Simulation summary

reactant complex of the gas-phase abstraction TaH3Cp2 + Br → TaH2Cp2 + HBr, doublet by ωB97X-D3(BJ) => Ta–H distance (bond broken in the reaction) 1.75 Å, Mayer bond order of the reaction's scissile Ta–H bond 0.90, bromine–hydrogen distance for the bond that the reaction forms 6.07 Å, bond order (Mayer) of the Br–H bond formed on going from reactants to products 0.00